[optB88-vdW] B-Ta2O5 (C2/c), +2.25% biaxial strain in the (010) plane: computed bandgap energy = 2.94 eV [measured: unstrained Ta2O5 (phase not stated): band gap 4.0 eV]